A N_i[0] center in hexagonal C2InSSc4 [P-6m2] (32-atom simulation cell) was studied in HISS, where its mean density of states in a window of roughly ±0.4 eV centred on E_F equals 0.181 states/eV per atom.

Within SCAN+rVV10, an In_Sc[0] center in rhombohedral Ag3InSc3Se8 [R-3m] (30-atom simulation cell) is found to have a mean density of states in a window of roughly ±0.4 eV centred on E_F of 0.417 states/eV per atom.

Within r2SCAN-L, tetragonal ordered TiTa2.5Nb0.5 [I4/mmm] is found to have a mean density of states in a window of roughly ±0.4 eV centred on E_F of 1.520 states/eV per atom.

Within r²SCAN, a Si_Ge center (site 7 of 7) in orthorhombic ordered Sn0.125Ge0.875 [Imm2] (1 in every 28 substituted) is found to have a mean density of states in a window of roughly ±0.4 eV centred on E_F of 0.052 states/eV per atom.

Within HSE12, a Ni_Co center in rhombohedral CoLa [R-3m] (1 in every 14 substituted) (remark: doubtful: the cells may differ in a second way, such as a distortion that only some of them made, so their differences needn't come from the stated change) is found to have a mean density of states in a window of roughly ±0.4 eV centred on E_F of 0.627 states/eV per atom.

A V_Cu[0] center in cubic CuAl2O4 (copper aluminate) [Fd-3m] (28-atom simulation cell) was studied in N12 (remark: doubtful: the run may have ended in a false, metastable or unconverged electronic or spin state), where its mean density of states in a window of roughly ±0.4 eV centred on E_F equals 0.521 states/eV per atom, its spin polarization ratio near the Fermi energy equals -46.34 %, its net spin magnetization integrated over the cell equals 3.934 μB and its maximum local spin moment equals 0.693 μB.

A V_Al[0] center in orthorhombic Ag2AlCa5 [Fmmm] (32-atom simulation cell) was studied in r²SCAN, where its mean density of states in a window of roughly ±0.4 eV centred on E_F equals 0.670 states/eV per atom.

Within optB88-vdW, a N_i[0] center in hexagonal Mg15Si [P-6m2] (48-atom simulation cell) is found to have a mean density of states in a window of roughly ±0.4 eV centred on E_F of 0.397 states/eV per atom.

Within MS0, tetragonal Ca2In3MgZn8 [P-4m2] (remark: doubtful) is found to have a mean density of states in a window of roughly ±0.4 eV centred on E_F of 0.363 states/eV per atom.

Within r²SCAN, a F_O center in rhombohedral Fe2O3 (ferric oxide) [R-3c] (doped with 16.7% fluorine) (remark: doubtful) is found to have a mean density of states in a window of roughly ±0.4 eV centred on E_F of 0.322 states/eV per atom, a spin polarization ratio near the Fermi energy of -98.77 % and a maximum local spin moment of 3.943 μB.

A neutral S-on-Se antisite (site 2 of 3) in Ta2Mo2S5Se3 [P3m1] (48-atom cell) was studied in HSE06+D3(BJ) (remark: doubtful: the cells may differ in a second way, such as a distortion that only some of them made, so their differences needn't come from the stated change), where its mean density of states in a window of roughly ±0.4 eV centred on E_F equals 0.275 states/eV per atom.

A V_Ba[0] center (site 1 of 2) in trigonal Ba3Hf2O9Sc [P-3m1] (30-atom simulation cell) was studied in r²SCAN, where its mean density of states in a window of roughly ±0.4 eV centred on E_F equals 0.795 states/eV per atom.

Within PBEsol, tetragonal AlPd9Zr2 [P4/mmm] is found to have a mean density of states in a window of roughly ±0.4 eV centred on E_F of 0.380 states/eV per atom.

A P_S center (8-fold site) in tetragonal CeS2 (cerium disulfide) [P4/nmm] (1 in every 16 substituted) was studied in PBEsol, where its mean density of states in a window of roughly ±0.4 eV centred on E_F equals 2.794 states/eV per atom, its spin polarization ratio near the Fermi energy equals 38.84 % and its maximum local spin moment equals 0.447 μB.

Within PBEsol, tetragonal ordered RhGa0.25Al0.75 [P4/mmm] is found to have a mean density of states in a window of roughly ±0.4 eV centred on E_F of 0.353 states/eV per atom.

Within r²SCAN, an In_i[0] center in tetragonal Ca2CoIn8 [P4/mmm] (33-atom simulation cell) is found to have a mean density of states in a window of roughly ±0.4 eV centred on E_F of 0.458 states/eV per atom.

A V_Sb[0] center in hexagonal Ni2SbSn [P-6m2] (32-atom simulation cell) was studied in r²SCAN, where its mean density of states in a window of roughly ±0.4 eV centred on E_F equals 0.506 states/eV per atom.

Cu substituting for Ag in ZrNi4Ag [F-43m] (1 in 4) was studied in PBEsol, where its mean density of states in a window of roughly ±0.4 eV centred on E_F equals 0.753 states/eV per atom.

Within PBEsol, a Si_Ni[0] center in monoclinic NiSi4Ti [C2/m] (36-atom simulation cell) is found to have a mean density of states in a window of roughly ±0.4 eV centred on E_F of 0.418 states/eV per atom.

Within r2SCAN+SOC, rhombohedral TaW7 [R-3m] is found to have a mean density of states in a window of roughly ±0.4 eV centred on E_F of 0.330 states/eV per atom.

P substituting for S in NbMoSSe3 [Pmm2] (1 in 4) was studied in LDA, where its mean density of states in a window of roughly ±0.4 eV centred on E_F equals 0.552 states/eV per atom.

A Pd_Cu center in tetragonal CuIr2Ti [P4/mmm] (1 in every 8 substituted) was studied in PBEsol, where its mean density of states in a window of roughly ±0.4 eV centred on E_F equals 0.703 states/eV per atom.

Within HSE06, a neutral Sc-on-Ir antisite in Sc2IrO6 [P42/mnm] (36-atom cell) is found to have a mean density of states in a window of roughly ±0.4 eV centred on E_F of 0.155 states/eV per atom.

A Sc_Pd[0] center in rhombohedral Au2GaPdSc4 [R-3m] (32-atom simulation cell) was studied in r²SCAN, where its mean density of states in a window of roughly ±0.4 eV centred on E_F equals 0.810 states/eV per atom.

Within vdW-DF2, a Rh_Au center in cubic Au (gold) [Fm-3m] (1 in every 27 substituted) (remark: doubtful) is found to have a mean density of states in a window of roughly ±0.4 eV centred on E_F of 0.287 states/eV per atom.

Within HSE06, 4H-BaCrO3 [P6_3/mmc] (remark: not the ground state) is found to have a mean density of states in a window of roughly ±0.4 eV centred on E_F of 0.032 states/eV per atom, a spin polarization ratio near the Fermi energy of 99.78 % and a maximum local spin moment of 1.814 μB.

Within MVS, a Ga_Pt[0] center (4-fold site) in tetragonal Ga4IrPt3Sr2 [P-4m2] (30-atom simulation cell) is found to have a mean density of states in a window of roughly ±0.4 eV centred on E_F of 0.430 states/eV per atom.

A neutral Y vacancy (site 1 of 2) in Y3Pd12Ag [P4/mmm] (32-atom cell) was studied in HSE06, where its mean density of states in a window of roughly ±0.4 eV centred on E_F equals 0.511 states/eV per atom.

A Hg_Zn center in monoclinic Au2Cu2PdZn2 [C2/m] (1 in every 8 substituted) was studied in HSE06, where its mean density of states in a window of roughly ±0.4 eV centred on E_F equals 0.241 states/eV per atom.

A Ge_Hf[0] center in orthorhombic HfGe2 (hafnium digermanide) [Cmcm] (30-atom simulation cell) was studied in PBEsol, where its mean density of states in a window of roughly ±0.4 eV centred on E_F equals 0.272 states/eV per atom.

Cd substituting for Sb in a sheet of Cu2Sb2S5 (1 in 8) was studied in HSE06 (remark: doubtful: the cells may differ in a second way, such as a distortion that only some of them made, so their differences needn't come from the stated change), where its mean density of states in a window of roughly ±0.4 eV centred on E_F equals 0.262 states/eV per atom.

Within r²SCAN, rhombohedral CoHf2NiSi2 [R3m] is found to have a mean density of states in a window of roughly ±0.4 eV centred on E_F of 0.762 states/eV per atom, a spin polarization ratio near the Fermi energy of -33.68 % and a maximum local spin moment of 0.653 μB.